formula; case; method; remark; ideal coercive field from the steepest point of the switching energy profile, forward [MV/cm]; intrinsic Ec from the steepest slope of the path (backward) [MV/cm]
polar Pca2₁ orthorhombic Hf0.5Zr0.5O2; (011) epitaxial film, biaxial strain of -3%, alloy modelled by one Hf16Zr16O64 SQS, spatially uniform switching by oxygen transit through the metal planes, via Pbcm; r²SCAN; "the same calculation in r2SCAN+rVV10 missed its lab check; real films switch at far lower fields"; 18.5; 18.9
vacancy-compensated Gd-doped Pca2₁ HfO2, Gd on 6.25% of cation sites and vacancies on 1.56% of O sites; (001) epitaxial film, biaxial strain of +2%, alloy modelled by one Hf30Gd2O63 SQS, spatially uniform switching by oxygen transit through the metal planes, via Pbcm; LDA; "the same calculation in r2SCAN+rVV10 missed its lab check; real films switch at far lower fields"; 17.4; 16.8